DFT results

ordered Sn0.6Ge0.4 (1 0 0) (space group P4/mbm), 12.0 Å film
functional: DFT-PBEsol
remark: doubtful: it includes the strain energy of another functional's geometry
surface energy: 0.46 J/m2

MgHg3Zn2O6 (space group P3m1), Ga dopant on a Zn site (GaZn) (site 2 of 2), 1 in 6
functional: DFT (LDA)
calculated gap between filled and empty levels: 0.000 eV